Compound	Case	Theory	Remark	Segregation energy from the film's middle (negative if favorable) [eV per Ba]
M-phase (P21/c) HfO₂ (1̄11) film with 6 layers of metal ions and vacuum on both sides	1 Hf of the outermost cation layer replaced by Ba, with 1 O vacancy, per 44 Å² cell, no adsorbates	one-shot HSE06 on r2SCAN+rVV10 orbitals and geometries	the same calculation in r2SCAN+rVV10 missed its lab check	-3.306